First-principles data

compound & space group & case & theory & calculated energy gap [eV] & observed \\
\hline
MoSn2S2Se4 & P3m1 & at 4.5 GPa & HSE06 & 0.00 & - \\
NaEuAg$_2$Cu$_2$Ge$_4$ & C222, #21 & - & HSE06 & 0.00 & - \\
Cs$_2$AlGaC$_4$O$_{12}$ & P$\bar{1}$, #2 & -1% uniaxial deformation along [100] & RS-DDH & 7.98 & - \\
Co$_2$Ga$_2$Se$_5$ & P$\bar{3}$m1, #164 & P = 1.5 GPa & LDA & 0.00 & - \\
3R-tantalum disulfide & - & ε = +1% along [1$\bar{1}$00], all other strain components zero & rev-vdW-DF2 & 0.00 & - \\
GaAlSTeSe & P1, #1 & P1 site ordering, fraction of unlike pairs = 71% & PBEsol & 1.80 & - \\
SrPb$_2$SnTe$_4$ & P4/mmm, #123 & +0.75% shear deformation between [110] and [001] & GLLB-SC & 1.31 & - \\
CaMgSb & I4/mmm, #139 & -2% uniaxial deformation along [001] & PBEsol & 0.00 & - \\
A15 V$_3$Au & Pm$\bar{3}$n, #223 & -1% uniaxial deformation along [001] & AM05 & 0.00 & unstrained V3Au (A15, Pm-3n): band gap = 0 eV (a metal, no gap) \\
TiGe$_2$SiO$_8$ & Cmmm, #65 & in the unit cell of SnGe$_2$SiO$_8$ & LAK & 2.18 & - \\
HfMo$_3$Se$_2$Te$_6$ & P3m1, #156 & -1.2% uniaxial deformation along [0001] & HSE06 & 0.00 & - \\
C$_6$H$_8$Cl$_2$N$_2$Pt & P2/c, #13 & - & rMS-RPBEl & 1.56 & - \\
Ba4AsS3 & Pm-3m & +3.6% biaxial strain in the (111) plane & PBEsol+D3(BJ)+SOC & 0.00 & - \\
NaYAg2Cl6 & R3 & at 6 GPa & HSE06 & 4.61 & - \\
MgLaLuO$_4$ & Aem2, #39 & - & HSE06@PBE & 5.81 & - \\
InGa$_3$P$_3$As & R3m, #160 & - & M05 & 1.89 & - \\
YZnAl & P6$_3$/mmc, #194 & - & LDA & 0.00 & - \\
La$_2$PdNiSb$_2$ & P$\bar{6}$m2, #187 & - & HSE06 & 0.00 & - \\
Sr$_5$S$_4$Se & C2/m, #12 & - & vdW-DF2 & 2.52 & - \\
strontium thioaluminate & I422, #97 & - & MS2 & 4.40 & - \\
Ti2NbSiGe5 & No. 5 & - & HSE03 & 0.00 & - \\
Mo3Te4 & R-3 & -1% uniaxial strain along [0001] & r2SCAN+D3(BJ)-ATM & 0.00 & unstrained Mo3Te4 (hR15, R-3): band gap = 0 eV (a metal, no gap) \\
Sn$_3$Si$_3$N$_8$ & C2, #5 & +0.5% uniaxial deformation along [001] & evGW0@r2SCAN & 2.95 & - \\
MgPt4PdSb & P4/mmm & +1.5% biaxial strain in the (001) plane & HSEsol & 0.00 & - \\
In4TeS3 & P21 & - & B3LYP & 2.15 & - \\
GeClBr & C2/m, #12 & P = 4 GPa & LDA & 1.96 & - \\
BaPtPb$_3$ & I4mm, #107 & - & PBEsol & 0.00 & - \\
Ba$_2$Zn$_2$GeSn & P$\bar{6}$m2, #187 & -3% uniaxial deformation along [0001] & HSE06 & 0.00 & - \\
InAlTe$_2$ & R3m, #160 & - & TPSS & 0.00 & - \\
Co$_2$Ni$_3$ & I4/mmm, #139 & - & r2SCAN+SOC & 0.00 & - \\
TiAs$_2$O$_6$F$_2$ & P$\bar{3}$m1, #164 & in the unit cell of TiP$_2$O$_6$F$_2$ & GW (G0W0 from r2SCAN) & 5.20 & - \\
SnBrI & Pnma, #62 & +1% isotropic strain within the (001) plane & LDA & 2.16 & - \\